Calculated properties

[PW91] MoRuN₂ (P6₃/mmc), (112̄0)-oriented surface, 5.8 Å thick film: density of states within about 0.2 eV of the Fermi level = 0.628 states/eV per atom
[GGA-PBEsol] GeP₃ (R3̄m), (101̄1)-oriented surface, 15.4 Å thick film: density of states within about 0.2 eV of the Fermi level = 0.210 states/eV per atom